DFT results

With PET-OMat-S (machine-learned potential), we obtain for Rh2ZnB (Cmcm) (remark: without LO-TO splitting) a highest zone-center phonon frequency of 585 cm-1.

Calculations on the CdAlSbSe (11-20) surface (R3m) (6.5 Å film) with HSE12s yield an electron affinity of 4.1 eV.

With r²SCAN, we obtain for Va_Ga× (7-fold site) in BaCoGa4 (Pmma) (24-atom cell, from the pure elements) a formation energy of 1.3 eV.

Calculations on Mg4FeCu15In4 (R3m) with PBEsol+DMFT yield a largest lasting moment of a d shell in the paramagnet of 2.281 μB and a largest instantaneous moment of a d shell of 2.534 μB.

Calculations on the (110) surface of La6CN2 (P-1) (9.2 Å film) with LDA yield a calculated band gap of 0.0 eV.

With HSE06, we obtain for As substituting for Sn in Ta3Sn (P4/mmm) (1 in 8) a density of states within about 0.4 eV of the Fermi level of 0.543 states/eV per atom.

With r²SCAN, we obtain for the GaSb (0001) surface (R-3m) (14.2 Å film) a surface energy of 0.7 J/m2.

Calculations on RuRh2Al3 (P4/mmm) with PBEsol+DMFT yield a largest lasting moment of a d shell in the paramagnet of 0.069 μB and a largest instantaneous moment of a d shell of 1.364 μB.